Calculated properties

Task: estimate the DD-RSH-CAM result for K$_{\mathrm{i}}$ in ordered In$_{0.25}$Al$_{0.75}$P (P$\bar{4}$3m) (alloy with an ordered atomic arrangement) (remark: the carriers may be the host's own; a lower state may be missing; a further charge may be stable; this method missed its lab check).
Answer: only stable charge state q 1 e

Task: estimate the ωB97X-D3(BJ) result for MoCl$_4$ + PH$_3$ → Mo(PH$_2$)Cl$_3$ + HCl (gas-phase protonolysis).
Answer: d(Mo-Cl) for the reacting bond of reactant 1 2.22 Å, Mayer bond order of the first reactant's reacting molybdenum–chlorine bond 1.12, q(Mo) (Hirshfeld, reactant 1) 0.61 e, reacting H-P bond distance in reactant 2 1.42 Å and H–P Mayer bond order in the second reactant (reacting bond) 0.98